Computed values

With DFT (r2SCAN), we obtain for hexagonal Mg2NiGa (P6_3/mmc, No. 194) (remark: metallic, and in good metals electrons carry most of the heat) a B/G of 1.58, a longitudinal speed of sound of 5.61 km s⁻¹, a speed of sound (transverse waves) of 3.28 km s⁻¹, an average speed of sound of 3.64 km s⁻¹, a Debye temperature θD of 426 K and a glass limit of κ_lat of 1.0 W/mK. Calculations on monoclinic La3Cu4Au2 (C2/m, No. 12) with DFT (r2SCAN) (remark: metallic, and in good metals electrons carry most of the heat) yield a B/G of 4.16, a longitudinal speed of sound of 3.39 km s⁻¹, a speed of sound (transverse waves) of 1.45 km s⁻¹, an average speed of sound of 1.64 km s⁻¹, a Debye temperature θD of 174 K and a glass limit of κ_lat of 0.45 W/mK. Calculations on monoclinic Dy4B4O11F2 (C2/c, No. 15) with DFT (r2SCAN) yield a B/G of 2.21, a longitudinal speed of sound of 5.97 km s⁻¹, a speed of sound (transverse waves) of 3.17 km s⁻¹, an average speed of sound of 3.54 km s⁻¹, a Debye temperature θD of 491 K and a glass limit of κ_lat of 1.5 W/mK. Calculations on tetragonal BaMoFeP2 (I-4m2, No. 119) with DFT (r2SCAN) (remark: metallic, and in good metals electrons carry most of the heat) yield a B/G of 2.02, a longitudinal speed of sound of 4.91 km s⁻¹, a speed of sound (transverse waves) of 2.68 km s⁻¹, an average speed of sound of 2.99 km s⁻¹, a Debye temperature θD of 328 K and a glass limit of κ_lat of 0.77 W/mK. With DFT (r2SCAN), we obtain for ScNi5 (P6/mmm) (remark: metallic, and in good metals electrons carry most of the heat) a B/G of 2.07, a longitudinal speed of sound of 6.24 km s⁻¹, a speed of sound (transverse waves) of 3.38 km s⁻¹, an average speed of sound of 3.77 km s⁻¹, a Debye temperature θD of 484 K and a glass limit of κ_lat of 1.3 W/mK. Calculations on orthorhombic Sr2BiGaSe5 (Cmc2_1, No. 36) with r²SCAN+rVV10 yield a B/G of 1.97, a longitudinal speed of sound of 3.62 km s⁻¹, a speed of sound (transverse waves) of 1.99 km s⁻¹, an average speed of sound of 2.22 km s⁻¹, a Debye temperature θD of 220 K and a glass limit of κ_lat of 0.47 W/mK. Calculations on triclinic C4H10BaN8O6 (P-1, No. 2) with r²SCAN+rVV10 yield a B/G of 2.57, a longitudinal speed of sound of 4.03 km s⁻¹, a speed of sound (transverse waves) of 2.04 km s⁻¹, an average speed of sound of 2.29 km s⁻¹, a Debye temperature θD of 318 K and a glass limit of κ_lat of 0.99 W/mK. Calculations on monoclinic SrGeN2 (C2/c, No. 15) with DFT (r2SCAN) yield a B/G of 1.70, a longitudinal speed of sound of 6.32 km s⁻¹, a speed of sound (transverse waves) of 3.63 km s⁻¹, an average speed of sound of 4.03 km s⁻¹, a Debye temperature θD of 497 K and a glass limit of κ_lat of 1.3 W/mK. With r²SCAN+rVV10, we obtain for monoclinic Cd2ZnTe3 (Cc, No. 9) a B/G of 2.73, a longitudinal speed of sound of 3.43 km s⁻¹, a speed of sound (transverse waves) of 1.70 km s⁻¹, an average speed of sound of 1.91 km s⁻¹, a Debye temperature θD of 178 K and a glass limit of κ_lat of 0.37 W/mK. With DFT (r2SCAN), we obtain for PdCrTiO6 (P42nm) a B/G of 2.56, a longitudinal speed of sound of 7.97 km s⁻¹, a speed of sound (transverse waves) of 4.04 km s⁻¹, an average speed of sound of 4.53 km s⁻¹, a Debye temperature θD of 623 K and a glass limit of κ_lat of 1.9 W/mK. Calculations on Hf3Zr3GaBi2 (P-62m) with DFT (r2SCAN) (remark: metallic, and in good metals electrons carry most of the heat) yield a B/G of 1.93, a longitudinal speed of sound of 4.21 km s⁻¹, a speed of sound (transverse waves) of 2.33 km s⁻¹, an average speed of sound of 2.59 km s⁻¹, a Debye temperature θD of 274 K and a glass limit of κ_lat of 0.62 W/mK. With DFT (r2SCAN), we obtain for orthorhombic RuPO4 (Cmcm, No. 63) a B/G of 2.17, a longitudinal speed of sound of 6.64 km s⁻¹, a speed of sound (transverse waves) of 3.55 km s⁻¹, an average speed of sound of 3.96 km s⁻¹, a Debye temperature θD of 532 K and a glass limit of κ_lat of 1.6 W/mK.